DFT results

* amorphous In-Zn oxide (In:Zn = 1:5), H atom (neighbours Zn at 1.73 Å (which has 3 O), In at 1.82 Å (4 O), Zn at 2.16 Å (3 O); nearest O at 2.50 and 2.67 Å) at an O vacancy holding one H (charge -1; as H on metal; the missing O was bonded to 1 In and 3 Zn; nearest metals Zn at 1.7 Å, Zn at 1.9 Å, In at 2.1 Å, Zn at 2.6 Å and Zn at 2.9 Å): r2SCAN (remark: such values missed their lab check, which had only other elements; a learned potential made the glass; it may ionize in a larger cell; metals trap two of the electrons, and in HSE06 such forms are almost never as stable as charge +1) ²H C_Q -0.042 MHz, EFG asymmetry parameter η 0.82
* amorphous In-Ga oxide (In:Ga = 2:1), H atom (of a hydroxyl; nearest O at 0.977 and 1.98 Å; its O has Ga at 2.02 Å (which has 5 O), In at 2.14 Å (4 O), In at 2.48 Å (6 O)) at interstitial H (charge -1; as a hydroxyl; nearest metals Ga at 2.5 Å, In at 2.5 Å, In at 2.9 Å, In at 2.9 Å and Ga at 2.9 Å): r2SCAN (remark: such values missed their lab check, which had only other elements; a learned potential made the glass; metals trap two of the electrons, and in HSE06 such forms are almost never as stable as charge +1; includes a lasting rearrangement of the glass) ²H C_Q 0.257 MHz, EFG asymmetry parameter η 0.04